First-principles data

| Crystal | Symmetry | System | Functional | Remark | Surface energy γ [J/m2] |
|---|---|---|---|---|---|
| TaNb2WC4(11-20) | #160 | 6.3 Å slab | DFT-r2SCAN | - | 3.02 |
| Ru4Co | R-3m | (10-11) surface, 9.1 Å film | DFT-r2SCAN | doubtful | 2.94 |
| Nb3V3Pt2 | R32 | (10-10) surface, 4.0 Å film | DFT-r2SCAN | - | 2.61 |
| SrFeCoSi2(100) | #119 | 5.9 Å slab | DFT-PBEsol | - | 1.79 |
| HoIn3(111) | #221 | 5.3 Å slab | LDA (VWN) | doubtful: it includes the strain energy of another functional's geometry | 0.90 |
| ScZr2Au6(100) | #12 | 4.3 Å slab | MACE-MPA-0 (machine-learned potential) | - | 1.50 |
| LaHfSbO6(11-20) | #149 | 5.4 Å slab | SevenNet-l3i5 (machine-learned potential) | - | 1.05 |
| MgAgCl3(11-20) | #148 | 9.7 Å slab | DFT-r2SCAN | - | 0.26 |
| ordered CdS0.4Se0.6(100) | #5 | 14.2 Å slab | MACE-MPA-0 (machine-learned potential) | - | 0.56 |
| Pd3AuBi6Sb2(0001) | #148 | 4.0 Å slab | DFT-HSE06 | doubtful: it includes the strain energy of another functional's geometry | 0.28 |
| SrIn2I4(100) | #12 | 12.2 Å slab | DFT-PBEsol | - | 0.06 |
| SnPtO4(110) | #109 | 9.3 Å slab | MACE-MPA-0 (machine-learned potential) | - | 1.25 |
| B5As3Sb2(100) | #5 | 11.7 Å slab | PET-MAD-S 1.6 (machine-learned potential) | - | 1.71 |
| Nb4InC2P(11-20) | #187 | 6.4 Å slab | DFT-PBEsol | - | 2.63 |
| FeRh4Si2 | R-3m | (0001) surface, 13.3 Å film | DFT-r2SCAN | doubtful: it includes the strain energy of another functional's geometry | 1.85 |
| Zn2SnSiAs4(100) | #121 | 14.2 Å slab | DFT-PBEsol | - | 0.82 |
| NiTa2O6 (nickel tantalate) | #136 | (001) surface, 13.5 Å slab | HSEsol | doubtful: it includes the strain energy of another functional's geometry | 2.65 |
| Ti2Co6B(111) | #225 | 4.2 Å slab | DFT-PBEsol | - | 2.88 |
| SrMg4 | I4/m | (001) surface, 10.6 Å film | DFT-PBEsol | - | 0.61 |
| HfZrCuSi4(001) | #63 | 3.7 Å slab | DFT-HSE06 | doubtful: it includes the strain energy of another functional's geometry | 1.64 |
| SrZrO3 (strontium zirconium oxide) | #15 | (001) surface, 11.1 Å slab | rSCAN | doubtful: it includes the strain energy of another functional's geometry | 1.05 |
| Sr2Fe2OSe2F2(100) | #139 | 6.0 Å slab | HSEsol | doubtful: it includes the strain energy of another functional's geometry | 1.06 |
| Cu2SiSeTe2(010) | #36 | 7.0 Å slab | WC | doubtful: it includes the strain energy of another functional's geometry | 0.10 |
| FeAu4(101) | #139 | 8.4 Å slab | DFT-HSE06 | doubtful: it includes the strain energy of another functional's geometry | 1.09 |